Simulation summary

According to DFT-r2SCAN, cristobalite-like BPO4 (biaxial ε∥ = +1%, (001) plane) (remark: doubtful) has a first-shell O bond distance (max.) of 1.528 Å.
At the DFT-PBEsol level, Li2PdO2 (Immm) (-1.5% axial strain in the [010] direction) shows a first-shell O bond distance (max.) of 2.045 Å and an average lateral strain of 0.301 %.
At the DFT-PBEsol level, Si2N2O (Cmc21) (at 6 GPa) shows a first-shell O bond distance (max.) of 1.627 Å and a volume change of -5.288 %.